DFT results

formula	symmetry	method	remark	E_form [eV atom⁻¹]
MgCdZn4Te6	P3m1	SCAN	doubtful: it includes the strain energy of another functional's geometry	-0.5
SrMgSi4	P6/mmm	PET-OMat-S (machine-learned potential)	-	-0.1
Cr2TaHfC4	P2/m	r²SCAN+rVV10	not the ground state	-0.4
Sr2AgSb	Fm-3m	PET-OMat-S (machine-learned potential)	-	-0.7
Y4Zn2Al	R-3m	DFT-r2SCAN	-	-0.3
Mg3ZnS3Te	Pm	MACE-MPA-0 (machine-learned potential)	-	-1.1
Sc2SbS	Pmmn	r²SCAN+D3(BJ)-ATM	-	-1.6
ReTi2S2Se4	P3m1	rev-vdW-DF2	-	-0.8
Ir2Te	P63/mmc	RPA@r²SCAN	-	0.4
HfPSe	Immm	AM05	doubtful: it includes the strain energy of another functional's geometry	-1.2
Co8Rh3	C2/m	SevenNet-0 (machine-learned potential)	-	0.0
Mn5FeCo4	P4/mmm	rVV10	doubtful: it includes the strain energy of another functional's geometry	0.0
magnesium scandium selenide	P-42m	DFT-PBEsol	-	-1.3
Pt4GeTe5	R-3m	DFT-r2SCAN	-	-0.2
Sc2Rh4SnGe	P4/nmm	DFT-PBEsol	-	-0.9
Co4Ga3Pb	R-3m	DFT-PBEsol	-	-0.1
CaFeGe2	Cmcm	mBEEF	doubtful: it includes the strain energy of another functional's geometry	-0.3
PuOs2Si2	I4/mmm	mBEEF	doubtful: it includes the strain energy of another functional's geometry	-0.5
C20H10F8O4	P-1	HSE06+D3(BJ)	doubtful: it includes the strain energy of another functional's geometry	-0.5
TiFe2Ga5	I4/mmm	PET-OMat-S (machine-learned potential)	-	-0.2
Cd3Bi2S2Cl8	C2/m	r²SCAN+D3(BJ)	-	-1.1
Zr3PtNiMnAl3	P-6	WC	doubtful: it includes the strain energy of another functional's geometry	-0.7
Sc5HfLi4	P4/mmm	r²SCAN+rVV10	-	0.2
Cs2SeCl2Br4	I4/mmm	MACE-MPA-0+D3(BJ) (machine-learned potential)	-	-1.3